Relaxed structures from a DFT study of a Si vacancy near the interface of HfO2/SiO2 on Si(110)

They can include metastable forms and reference structures, such as a clean host or a free molecule. Learned potentials proposed many of the starting structures, and made any amorphous part.

A periodic cell (H4Hf34O130Si121, charge -4), relaxed in r2SCAN:
289
Lattice="10.8885 0 0 0 11.549 0 -0.6497 0.8591 35.8661" pbc="T T T"
Si 2.347 5.88 0.223
Si 7.965 6.036 0.331
Si 6.654 8.012 0.332
Si 2.494 9.896 0.297
Si 6.707 3.998 0.408
Si 1.127 7.94 0.365
Si 7.849 10.075 0.401
Si 2.534 2.163 0.525
Si 1.18 0.253 0.639
Si 6.439 0.417 0.575
Si 8.05 2.083 0.576
Si 1.051 3.969 0.592
Si 3.867 5.988 2.139
Si 5.301 4.092 2.335
Si 9.276 6.007 2.328
Si 5.247 7.936 2.251
Si 10.673 7.943 2.333
Si 3.821 9.83 2.287
Si 9.273 9.884 2.33
Si 3.864 2.205 2.444
Si 5.124 0.234 2.454
Si 10.721 0.195 2.549
Si 9.379 2.12 2.476
Si 10.64 4.08 2.502
Si 2.527 6.004 4.168
Si 6.558 7.917 4.23
Si 6.577 0.201 4.305
Si 7.928 2.129 4.314
Si 2.477 2.17 4.348
Si 6.6 4.083 4.297
Si 7.943 6.013 4.27
Si 1.128 7.911 4.268
Si 2.503 9.819 4.276
Si 7.94 9.829 4.277
Si 1.174 0.204 4.442
Si 1.141 4.106 4.373
Si 3.854 5.988 6.147
Si 5.218 0.203 6.223
Si 3.859 2.133 6.249
Si 9.302 2.125 6.237
Si 5.218 4.061 6.208
Si 9.283 5.999 6.212
Si 5.216 7.909 6.167
Si 10.676 7.903 6.215
Si 3.856 9.829 6.221
Si 9.293 9.826 6.225
Si 10.652 4.069 6.285
Si 10.672 0.197 6.35
Si 6.57 4.037 8.138
Si 2.509 5.954 8.109
Si 7.903 5.991 8.122
Si 1.171 7.907 8.126
Si 6.532 7.921 8.108
Si 6.559 0.202 8.155
Si 2.5 2.097 8.18
Si 7.942 2.122 8.155
Si 1.155 4.033 8.194
Si 2.502 9.845 8.177
Si 7.927 9.822 8.153
Si 1.108 11.74 8.321
Si 9.386 5.985 9.946
Si 9.377 2.077 10.025
Si 3.882 5.917 10.046
Si 5.126 7.913 10.009
Si 10.687 7.935 10.026
Si 5.232 3.978 10.085
Si 10.68 4.049 10.119
Si 9.325 9.868 10.057
Si 5.189 11.74 10.082
Si 3.774 2.095 10.161
Si 3.749 9.868 10.198
Si -0.165 11.737 10.346
Si 6.676 7.834 11.738
Si 8.05 5.948 11.824
Si 6.83 3.973 11.854
Si 1.218 7.877 11.904
Si 6.638 11.727 11.939
Si 8.101 2.011 11.971
Si 2.214 2.073 12.002
Si 2.523 5.965 11.975
Si 7.993 9.759 11.991
Si 1.052 4.093 12.143
Si 2.272 9.975 12.169
Si 0.698 0.308 12.844
Si 3.792 2.367 13.642
Si 5.348 4.107 13.568
Si 5.399 8 13.626
Si 5.102 0.43 13.691
Si -0.155 7.717 13.748
Si 4.062 9.877 13.711
Si 9.619 1.693 13.787
Si 9.249 5.91 13.828
Si 4.055 6.034 13.777
Si 9.589 9.727 13.762
Si 10.483 3.93 14.116
O 1.483 0.417 14.417
H 8.252 6.107 14.921
O 6.43 8.331 14.867
H 5.807 0.633 14.969
O 8.762 1.09 15.129
O 3.263 2.832 15.182
O 5.599 4.029 15.249
O 0.759 7.726 15.172
O 3.457 5.54 15.271
O 8.879 9.247 15.251
O 3.916 9.494 15.336
O 0.303 4.167 15.635
Si 4.058 4.113 15.859
Si 7.387 9.163 15.855
Si 1.386 11.582 15.954
O 0.535 10.207 16.087
O 7.021 10.741 16.069
Si 7.997 0.454 16.428
Si 0.88 8.676 16.457
O 2.8 11.323 16.724
Si 3.446 9.843 16.812
O 0.702 1.168 16.855
Si -0.015 4.422 17.183
O 2.347 8.689 17.161
O 7.06 1.509 17.265
O 7.22 8.397 17.27
O 3.985 4.055 17.447
O 9.525 5.311 17.388
O 9.083 11.464 17.517
O -0.126 8.219 17.625
O 10.56 3.081 18.034
O 1.184 5.181 17.977
O 4.528 9.843 18.016
Si 0.64 1.825 18.307
O 7.145 5.818 18.606
Si 8.732 5.693 18.717
Si 6.74 1.783 18.846
O 2.064 2.233 19.001
Hf 6.916 7.871 19.102
O 5.171 2.011 19.211
O 9.058 7.274 19.151
Si -0.347 7.988 19.183
O 7.498 3.11 19.342
Hf 3.836 3.52 19.331
Hf 9.248 11.072 19.41
O 0.056 0.884 19.534
Si 1.38 5.503 19.574
O 4.812 7.828 19.593
Si 4.254 9.403 19.564
O 7.385 0.537 19.737
O 7.831 9.549 19.742
O 2.948 5.543 19.892
O 0.689 6.962 19.862
O 10.462 9.382 20.008
O 9.072 4.96 20.122
O 2.769 9.729 20.067
O 5.122 4.7 20.447
O 0.676 4.367 20.489
O 5.298 10.059 20.597
Hf 7.064 4.447 20.73
Hf 1.744 1.408 21.045
O 6.731 6.64 20.978
O 3.208 2.795 21.161
Hf 4.464 6.529 21.299
Hf 6.975 10.715 21.426
O 9.087 11.277 21.475
O 3.246 11.9 21.759
Hf 10.164 4.623 21.913
O 3.083 7.902 21.946
O 0.763 11.16 21.983
O 6.435 2.989 22.063
O 9.587 7.379 22.082
Hf 2.509 9.935 22.074
Hf 10.001 9.379 22.184
Hf 4.63 1.974 22.396
O 7.815 9.153 22.455
O 9.516 2.808 22.639
O 8.129 4.964 22.558
O 5.857 11.859 22.573
Hf 7.739 7.084 22.744
O 1.105 2.095 22.826
O 3.402 5.571 22.782
O 0.956 8.749 22.922
O 0.549 5.518 23.026
O 5.619 7.38 23.062
Hf 10.209 0.827 23.192
Hf 1.815 6.974 23.418
Hf 7.64 2.842 23.71
O 3.787 9.944 23.727
O 3.655 3.049 23.877
O 9.78 10.435 23.857
O 8.321 0.956 23.957
O 5.927 4.761 24.449
Hf 4.879 11.606 24.505
Hf 3.973 4.931 24.577
Hf 4.975 8.479 24.579
O 6.359 10.045 24.604
O 5.99 1.894 24.658
O 8.309 6.787 24.743
Hf 1.897 2.329 24.769
O 3.329 7.136 24.824
O 0.179 1.121 25.016
O 3.08 0.77 25.317
O 1.996 4.338 25.344
O 0.646 6.845 25.38
Hf 8.284 10.573 25.364
O 7.905 3.519 25.62
Hf 7.133 5.455 25.969
O 5.845 7.098 26.023
O 9.759 9.288 26.05
Hf 9.764 7.396 26.104
O 8.843 12.044 26.516
Hf 6.34 2.355 26.649
O 4.506 9.281 26.583
O 5.278 11.877 26.619
O 3.826 5.479 26.704
Hf 1.68 5.718 26.83
O 1.546 2.068 26.918
O 7.377 9.837 27.058
Hf -0.149 12.083 27.055
O 4.317 2.605 27.183
O 6.158 4.308 27.343
O 8.552 6.17 27.32
Hf 3.218 0.812 27.404
O 1.694 10.853 27.406
Hf 4.426 7.398 27.455
O 0.083 4.68 27.597
O 2.415 7.616 27.626
Hf 5.73 10.244 27.869
O -0.151 7.417 27.992
Hf 1.066 9.069 28.272
Hf 4.359 4.228 28.409
O -0.472 1.762 28.516
O 6.778 1.8 28.484
O 2.411 4.578 28.513
O 10.338 10.469 28.519
Hf 0.989 3.061 28.713
O 5.335 8.555 28.948
Hf 9.719 5.716 28.968
O 4.877 6.103 29.033
O 4.278 11.469 29.009
O 2.572 1.839 29.298
O 7.977 11.397 29.576
O 8.182 4.702 29.753
Si 9.408 10.686 29.831
Si 7.257 1.262 29.913
O 0.127 4.373 30.15
O 1.644 8.998 30.106
O 4.611 3.332 30.329
O 8.996 9.245 30.345
Hf 4.053 1.162 30.581
O 8.293 2.26 30.634
O 9.696 6.826 30.628
Hf 5.298 7.258 30.634
O 5.993 0.988 30.878
O 10.292 11.498 30.914
Si 8.105 3.807 31.085
O 7.156 7.519 31.121
Si 8.709 7.94 31.225
O 3.916 8.428 31.372
Si 2.322 8.517 31.51
O 0.341 2.341 31.654
Si -0.017 3.931 31.716
Si 5.114 4.084 31.727
O 4.747 5.633 31.713
O 6.717 3.947 31.894
O 1.727 7.07 31.934
O 9.323 4.141 32.13
O 3.242 11.801 32.136
Si -0.307 0.925 32.151
O 1.041 4.682 32.681
O 1.944 9.539 32.694
O 8.97 8.381 32.764
O 4.364 3.155 32.852
O 9.22 1.16 32.984
O 0.796 11.813 33.111
Si 1.223 6.22 33.206
Si 2.223 11.062 33.159
O -0.253 6.64 33.684
Si 9.527 7.72 34.11
Si 4.303 3.102 34.487
O 2.207 6.436 34.495
Si 8.911 1.187 34.565
O 2.681 10.991 34.724
O 8.352 6.949 34.906
O 8.119 11.367 34.944
O 4.99 1.732 35.033
O 8.097 2.534 34.971
O 2.759 3.102 34.972
O 5.065 4.45 34.992
H 5.104 8.845 35.001
O 10.222 8.866 35.017
O -0.561 1.271 35.297
H -0.539 4.653 35.313

A periodic cell (H4Hf34O130Si121, charge -3, net moment 1 μB), relaxed in r2SCAN:
289
Lattice="10.8885 0 0 0 11.549 0 -0.6497 0.8591 35.8661" pbc="T T T"
Si 2.345 5.869 0.216
Si 7.966 6.024 0.323
Si 6.652 7.999 0.324
Si 2.492 9.885 0.29
Si 6.703 3.983 0.404
Si 1.122 7.928 0.359
Si 7.848 10.062 0.396
Si 2.534 2.152 0.521
Si 1.176 0.241 0.633
Si 6.436 0.402 0.572
Si 8.048 2.069 0.573
Si 1.05 3.956 0.587
Si 3.865 5.979 2.133
Si 5.243 7.929 2.246
Si 5.295 4.082 2.332
Si 9.278 5.997 2.323
Si 10.669 7.936 2.331
Si 3.818 9.821 2.282
Si 9.273 9.876 2.327
Si 3.864 2.194 2.441
Si 5.122 0.223 2.454
Si 10.719 0.188 2.546
Si 9.377 2.111 2.473
Si 10.638 4.07 2.497
Si 2.528 6.002 4.17
Si 6.555 7.913 4.228
Si 6.575 0.196 4.307
Si 7.928 2.126 4.315
Si 6.597 4.08 4.295
Si 7.945 6.01 4.269
Si 1.123 7.909 4.269
Si 2.505 9.814 4.277
Si 7.943 9.825 4.278
Si 1.174 0.2 4.44
Si 2.48 2.168 4.35
Si 1.14 4.103 4.369
Si 3.857 5.993 6.149
Si 5.221 0.208 6.226
Si 9.304 2.129 6.237
Si 5.221 4.067 6.21
Si 9.285 6.002 6.213
Si 5.219 7.914 6.169
Si 10.677 7.908 6.219
Si 3.86 9.832 6.223
Si 9.297 9.832 6.226
Si 10.676 0.204 6.35
Si 3.863 2.137 6.251
Si 10.654 4.075 6.285
Si 6.573 4.045 8.142
Si 2.514 5.964 8.112
Si 7.907 6 8.127
Si 1.174 7.917 8.13
Si 6.535 7.929 8.112
Si 6.562 0.21 8.158
Si 2.505 2.107 8.183
Si 7.947 2.132 8.158
Si 1.158 4.043 8.195
Si 7.932 9.831 8.157
Si 2.507 9.855 8.18
Si 1.113 0.2 8.321
Si 9.383 2.087 10.029
Si 3.886 5.928 10.05
Si 9.391 5.998 9.95
Si 5.13 7.925 10.014
Si 10.692 7.947 10.031
Si 5.234 3.988 10.089
Si 10.684 4.061 10.121
Si 9.332 9.88 10.059
Si 5.193 11.75 10.086
Si 3.777 2.104 10.166
Si 3.752 9.879 10.203
Si -0.158 11.747 10.349
Si 6.682 7.849 11.742
Si 8.055 5.962 11.827
Si 6.837 3.986 11.854
Si 1.224 7.888 11.909
Si 6.644 11.739 11.941
Si 8.106 2.024 11.973
Si 2.213 2.08 12.006
Si 2.525 5.976 11.977
Si 8 9.773 11.994
Si 1.055 4.103 12.145
Si 2.277 9.986 12.178
Si 0.698 0.314 12.858
Si 3.796 2.379 13.639
Si 5.352 4.12 13.565
Si 5.403 8.011 13.63
Si 5.109 0.445 13.693
Si 4.07 9.892 13.721
Si 9.619 1.705 13.794
Si 9.252 5.921 13.833
Si 4.059 6.047 13.776
Si -0.148 7.725 13.755
Si 9.596 9.736 13.767
Si 10.484 3.94 14.12
O 1.484 0.427 14.427
H 8.253 6.118 14.924
O 6.435 8.334 14.871
H 5.816 0.659 14.968
O 8.76 1.103 15.136
O 3.267 2.843 15.179
O 5.604 4.039 15.245
O 0.769 7.734 15.176
O 3.462 5.552 15.27
O 8.882 9.26 15.254
O 3.928 9.513 15.346
O 0.305 4.174 15.638
Si 4.063 4.124 15.851
Si 7.389 9.173 15.856
Si 1.387 11.589 15.964
O 0.538 10.213 16.095
O 7.017 10.75 16.067
Si 7.99 0.464 16.43
Si 0.89 8.682 16.463
O 2.801 11.336 16.736
Si 3.452 9.858 16.821
O 0.697 1.172 16.865
Si -0.017 4.429 17.184
O 2.357 8.699 17.166
O 7.049 1.513 17.272
O 7.223 8.412 17.274
O 3.992 4.063 17.441
O 9.523 5.321 17.386
O 9.074 11.471 17.523
O -0.114 8.218 17.631
O 10.557 3.091 18.039
O 1.182 5.187 17.982
O 4.529 9.861 18.03
Si 0.634 1.834 18.314
O 7.141 5.822 18.612
Si 8.73 5.704 18.713
Si 6.735 1.789 18.854
O 2.06 2.239 19.01
O 9.053 7.285 19.147
Hf 6.911 7.881 19.101
O 5.167 2.023 19.233
Si 10.54 7.993 19.186
O 7.498 3.115 19.345
Hf 3.826 3.534 19.317
Hf 9.246 11.081 19.413
O 0.049 0.896 19.544
Si 1.374 5.508 19.578
O 4.808 7.845 19.606
Si 4.251 9.421 19.576
O 7.381 0.545 19.748
O 7.82 9.556 19.76
O 2.943 5.551 19.895
O 0.678 6.963 19.875
O 10.456 9.389 20.01
O 9.07 4.972 20.12
O 2.767 9.75 20.084
O 5.114 4.706 20.444
O 0.676 4.363 20.491
O 5.29 10.079 20.615
Hf 7.059 4.462 20.718
O 6.725 6.648 20.979
Hf 1.736 1.414 21.056
O 3.215 2.802 21.157
Hf 4.458 6.535 21.299
Hf 6.974 10.724 21.432
O 9.085 11.283 21.481
O 3.242 11.921 21.797
Hf 10.16 4.627 21.906
O 3.085 7.91 21.96
O 0.765 11.171 21.984
O 6.417 2.991 22.057
O 9.579 7.389 22.082
Hf 2.509 9.942 22.09
Hf 9.998 9.384 22.186
Hf 4.625 1.995 22.372
O 7.807 9.164 22.474
O 9.503 2.816 22.633
O 8.117 4.963 22.554
O 5.838 11.866 22.585
Hf 7.733 7.09 22.745
O 1.089 2.117 22.822
O 3.398 5.569 22.784
O 0.953 8.756 22.927
O 0.541 5.524 23.02
O 5.617 7.377 23.067
Hf 10.194 0.835 23.19
Hf 1.806 6.974 23.42
Hf 7.64 2.865 23.704
O 3.794 9.957 23.739
O 3.652 3.026 23.869
O 9.777 10.444 23.859
O 8.31 0.973 23.951
O 5.924 4.746 24.448
Hf 4.924 11.609 24.518
Hf 3.969 4.923 24.575
Hf 4.955 8.467 24.577
O 6.341 10.053 24.62
O 5.985 1.899 24.659
O 8.308 6.782 24.741
Hf 1.885 2.33 24.773
O 3.327 7.132 24.824
O 0.176 1.123 25.012
O 3.099 0.776 25.29
O 1.999 4.332 25.339
O 0.65 6.837 25.374
Hf 8.289 10.558 25.373
O 7.906 3.515 25.617
Hf 7.13 5.456 25.969
O 5.841 7.092 26.018
O 9.767 9.278 26.045
Hf 9.767 7.385 26.101
O 8.845 12.031 26.511
O 4.507 9.275 26.587
O 5.295 11.866 26.611
Hf 6.351 2.358 26.654
O 3.826 5.472 26.698
Hf 1.679 5.714 26.834
O 1.552 2.058 26.909
O 7.382 9.812 27.056
Hf -0.143 12.072 27.051
O 4.326 2.596 27.176
O 6.161 4.306 27.345
O 8.554 6.161 27.316
Hf 3.224 0.804 27.392
O 1.696 10.848 27.395
Hf 4.427 7.388 27.458
O 0.085 4.667 27.593
O 2.418 7.607 27.624
Hf 5.739 10.228 27.876
O -0.141 7.401 27.983
Hf 1.067 9.061 28.267
Hf 4.359 4.217 28.408
O -0.467 1.752 28.508
O 6.78 1.799 28.484
O 2.412 4.568 28.508
O 10.338 10.457 28.513
Hf 0.99 3.053 28.712
O 5.342 8.542 28.948
Hf 9.719 5.702 28.966
O 4.872 6.092 29.033
O 4.282 11.46 28.994
O 2.577 1.827 29.282
O 7.972 11.384 29.558
O 8.185 4.685 29.748
Si 9.402 10.673 29.822
Si 7.258 1.249 29.91
O 0.13 4.362 30.146
O 1.644 8.988 30.1
O 4.609 3.318 30.325
O 8.985 9.234 30.337
Hf 4.053 1.149 30.574
O 8.295 2.243 30.632
O 9.696 6.817 30.62
Hf 5.297 7.243 30.637
O 5.991 0.971 30.871
O 10.281 11.489 30.905
Si 8.106 3.791 31.082
O 7.156 7.501 31.121
Si 8.707 7.928 31.219
O 3.914 8.416 31.367
Si 2.321 8.504 31.505
O 0.341 2.327 31.646
Si -0.016 3.917 31.713
Si 5.114 4.069 31.724
O 4.746 5.617 31.713
O 6.717 3.931 31.889
O 1.726 7.056 31.929
Si -0.311 0.913 32.143
O 9.324 4.127 32.126
O 3.237 11.789 32.126
O 1.042 4.668 32.678
O 1.942 9.525 32.69
O 4.365 3.137 32.848
O 8.972 8.371 32.757
O 9.218 1.151 32.979
O 0.791 11.797 33.103
Si 1.222 6.207 33.2
Si 2.219 11.05 33.15
O -0.253 6.627 33.682
Si 9.525 7.706 34.102
Si 4.302 3.086 34.481
O 2.205 6.423 34.492
Si 8.908 1.175 34.559
O 2.675 10.981 34.718
O 8.347 6.934 34.897
O 8.117 11.354 34.94
O 4.99 1.717 35.031
O 8.091 2.519 34.97
O 2.759 3.087 34.971
O 5.065 4.435 34.987
H 5.107 8.832 34.991
O 10.217 8.851 35.015
O -0.564 1.26 35.292
H -0.537 4.639 35.306

A periodic cell (H4Hf34O130Si121, charge -1, net moment 1 μB), relaxed in r2SCAN:
289
Lattice="10.8885 0 0 0 11.549 0 -0.6497 0.8591 35.8661" pbc="T T T"
Si 2.412 5.846 0.203
Si 8.034 5.994 0.327
Si 1.187 7.903 0.347
Si 6.728 7.973 0.319
Si 2.559 9.858 0.284
Si 6.773 3.956 0.402
Si 7.924 10.038 0.388
Si 2.604 2.128 0.511
Si 1.25 0.217 0.636
Si 6.511 0.376 0.562
Si 8.12 2.045 0.575
Si 1.12 3.933 0.576
Si 3.939 5.955 2.127
Si 5.318 7.904 2.24
Si 5.366 4.057 2.329
Si 9.352 5.973 2.321
Si 10.743 7.91 2.326
Si 3.894 9.796 2.272
Si 9.35 9.853 2.325
Si 5.196 0.199 2.442
Si 3.938 2.168 2.426
Si 9.453 2.089 2.48
Si 10.714 4.048 2.493
Si 10.793 0.165 2.556
Si 2.613 5.977 4.173
Si 6.63 7.891 4.222
Si 6.652 0.174 4.291
Si 2.558 2.144 4.332
Si 8.006 2.102 4.327
Si 6.674 4.056 4.289
Si 8.018 5.987 4.26
Si 1.206 7.885 4.261
Si 2.583 9.791 4.266
Si 8.017 9.804 4.273
Si 1.254 0.177 4.45
Si 1.223 4.079 4.361
Si 5.301 0.185 6.208
Si 3.946 2.116 6.222
Si 5.31 4.042 6.211
Si 3.941 5.968 6.161
Si 9.371 5.979 6.189
Si 5.303 7.892 6.169
Si 10.752 7.886 6.203
Si 3.942 9.809 6.205
Si 9.376 9.807 6.223
Si 9.381 2.108 6.261
Si 10.73 4.052 6.271
Si 10.749 0.181 6.364
Si 2.575 2.105 8.139
Si 6.674 4.03 8.139
Si 2.575 5.946 8.115
Si 8.01 5.976 8.101
Si 1.236 7.894 8.118
Si 6.641 7.895 8.101
Si 6.653 11.737 8.132
Si 8.044 2.098 8.206
Si 1.217 4.024 8.187
Si 2.582 9.819 8.153
Si 8.026 9.817 8.164
Si 1.215 11.729 8.333
Si 9.46 5.973 9.943
Si -0.122 7.916 10.028
Si 5.229 7.86 9.99
Si 5.266 11.738 10.032
Si 3.921 2.131 10.052
Si 9.437 2.074 10.142
Si -0.141 4.036 10.123
Si 5.32 4.026 10.066
Si 3.902 5.913 10.078
Si 3.91 9.816 10.108
Si 9.394 9.836 10.108
Si -0.093 11.719 10.373
Si 6.892 3.992 11.837
Si 8.124 5.955 11.815
Si 6.735 7.817 11.751
Si 2.45 2.211 11.901
Si 1.237 7.851 11.946
Si 6.658 11.748 11.898
Si 2.539 5.922 12.042
Si 7.985 9.783 11.989
Si 8.116 2.024 12.072
Si 2.569 9.784 12.098
Si 1.033 4.048 12.18
Si 1.356 11.769 12.424
Si 3.92 2.365 13.632
Si 5.453 4.106 13.583
Si 5.141 0.393 13.666
Si 5.487 7.918 13.665
Si 9.303 5.943 13.819
Si 4.1 5.987 13.822
Si -0.18 7.837 13.781
Si 4.203 9.805 13.799
Si 9.48 9.864 13.821
O 1.351 0.485 14.116
Si 10.393 3.854 14.132
Si 9.248 1.603 14.155
H 5.856 0.719 14.901
H 8.284 6.126 14.895
O 6.503 8.216 14.923
O 3.348 2.801 15.161
O 0.719 7.809 15.21
O 5.701 3.996 15.263
O 3.546 5.495 15.335
O 8.79 9.432 15.302
O 8.132 1.448 15.415
O 3.983 9.405 15.41
O 0.254 4.166 15.62
Si 1.325 11.69 15.695
Si 4.162 4.056 15.866
Si 7.309 9.2 15.905
O 0.467 10.33 15.889
O 6.764 10.72 16.128
Si 0.784 8.844 16.432
O 2.784 11.424 16.382
Si 7.529 0.531 16.61
O 0.677 1.231 16.695
Si 3.388 9.97 16.779
Si -0.078 4.435 17.157
O 2.216 8.913 17.19
O 7.198 8.465 17.335
O 9.487 5.361 17.386
O 6.451 1.36 17.529
O 4.102 3.94 17.46
O -0.282 8.475 17.584
O 8.733 11.624 17.615
O 1.149 5.186 17.931
O 10.49 3.084 17.992
O 4.378 10.057 18.065
Si 0.579 1.818 18.189
O 7.073 5.871 18.617
Si 8.666 5.748 18.696
O 1.982 2.242 18.925
Si 6.472 1.795 19.089
O 8.999 7.328 19.136
Hf 6.848 7.927 19.145
Si 10.442 8.115 19.126
O 7.269 3.162 19.307
Hf 3.607 3.722 19.327
O -0.011 0.859 19.414
Si 1.28 5.628 19.505
Hf 9.11 11.149 19.458
O 4.762 7.965 19.608
Si 4.18 9.537 19.601
O 4.97 2.058 19.749
O 0.654 7.112 19.722
O 2.86 5.643 19.816
O 7.686 9.628 19.847
O 7.245 0.628 19.965
O 10.332 9.465 20.013
O 8.974 4.977 20.088
O 2.689 9.803 20.127
O 0.572 4.525 20.441
O 4.994 4.757 20.499
Hf 6.977 4.542 20.698
O 5.191 10.185 20.687
Hf 1.6 1.414 20.991
O 6.662 6.708 20.985
O 2.938 2.944 21.108
Hf 4.451 6.639 21.349
O 9.019 11.321 21.51
Hf 6.887 10.768 21.554
O 3.161 12.021 21.748
Hf 4.563 2.107 21.935
Hf 10.087 4.707 21.903
O 6.374 3.053 22.041
O 3.057 7.96 21.996
O 0.7 11.188 21.955
O 9.534 7.401 22.06
Hf 2.461 9.988 22.123
Hf 9.965 9.416 22.198
O 8.051 5.024 22.523
O 7.785 9.197 22.539
O 9.445 2.893 22.642
O 5.643 12.019 22.602
O 1.005 2.128 22.768
O 3.398 5.584 22.773
Hf 7.706 7.119 22.785
O 0.916 8.773 22.937
O 0.518 5.548 23.008
O 5.584 7.42 23.071
Hf 10.123 0.881 23.19
Hf 1.776 6.984 23.446
O 3.741 2.895 23.69
Hf 7.577 2.931 23.717
O 3.777 10.024 23.735
O 8.233 1.005 23.887
O 9.759 10.491 23.86
O 5.972 4.701 24.426
Hf 4.006 4.828 24.502
Hf 4.97 11.69 24.548
Hf 4.872 8.498 24.594
O 6.287 10.135 24.599
Hf 1.888 2.29 24.695
O 8.323 6.767 24.739
O 6.04 1.893 24.779
O 3.321 7.128 24.826
O 0.177 1.141 24.982
O 3.123 0.78 25.23
O 2.068 4.272 25.244
O 0.669 6.819 25.367
Hf 8.276 10.558 25.388
O 7.954 3.538 25.625
Hf 7.146 5.462 25.994
O 5.855 7.094 25.983
O 9.734 9.258 26.006
Hf 9.786 7.371 26.117
O 8.86 12.044 26.479
O 3.886 5.41 26.629
O 4.494 9.242 26.581
O 5.263 11.812 26.615
Hf 6.451 2.354 26.72
Hf 1.746 5.669 26.778
O 1.586 2.051 26.861
O 7.361 9.825 27.044
Hf -0.114 12.07 27.032
O 4.402 2.567 27.179
O 8.573 6.151 27.318
Hf 3.246 0.803 27.386
O 6.226 4.287 27.385
Hf 4.443 7.34 27.439
O 1.728 10.841 27.36
O 0.135 4.681 27.558
O 2.428 7.542 27.598
Hf 5.717 10.205 27.893
O -0.156 7.444 27.993
Hf 1.108 9.048 28.263
Hf 4.395 4.181 28.412
O 6.817 1.669 28.511
O -0.44 1.759 28.47
O 2.455 4.552 28.455
O -0.504 10.467 28.487
Hf 1.028 3.047 28.685
O 5.34 8.505 28.921
Hf 9.763 5.686 28.969
O 4.892 6.063 29.012
O 4.285 11.439 28.995
O 2.619 1.831 29.246
O 8.026 11.299 29.639
O 8.252 4.619 29.713
Si 9.494 10.649 29.84
Si 7.301 1.167 29.956
O 0.193 4.347 30.121
O 1.722 8.973 30.077
O 4.659 3.294 30.32
O 9.195 9.182 30.352
Hf 4.09 1.137 30.576
O 8.336 2.188 30.637
O 9.73 6.745 30.645
Hf 5.346 7.221 30.622
O 6.017 0.916 30.898
O -0.507 11.495 30.888
O 7.211 7.542 31.037
Si 8.168 3.745 31.065
Si 8.774 7.902 31.218
O 3.981 8.403 31.363
Si 2.386 8.493 31.495
O 0.419 2.316 31.629
Si 0.051 3.904 31.695
Si 5.178 4.046 31.719
O 4.816 5.596 31.697
O 6.78 3.907 31.867
O 1.79 7.045 31.912
Si -0.234 0.908 32.142
O 9.387 4.093 32.099
O 3.283 11.782 32.121
O 1.107 4.658 32.655
O 1.994 9.517 32.671
O 4.432 3.117 32.843
O 8.983 8.321 32.768
O 9.294 1.141 32.977
O 0.854 11.791 33.116
Si 1.287 6.195 33.185
Si 2.276 11.034 33.151
O -0.188 6.612 33.664
Si 9.582 7.674 34.104
Si 4.372 3.061 34.477
O 2.27 6.405 34.478
Si 8.98 1.155 34.558
O 2.743 10.952 34.714
O 8.427 6.886 34.913
O 8.189 11.332 34.933
O 5.062 1.692 35.025
O 8.165 2.5 34.973
O 2.828 3.06 34.961
O 5.134 4.409 34.987
O -0.613 8.826 35.008
H 5.177 8.808 34.991
O -0.499 1.235 35.306
H -0.473 4.616 35.301
